Formula; Symmetry; Case; Method; D(E) averaged from about 0.2 eV below to about 0.2 eV above E_F [states/eV per atom]
Ag4Al3; Immm, no. 71; biaxially strained by -2% in the (001) plane; r2SCAN+SOC; 0.227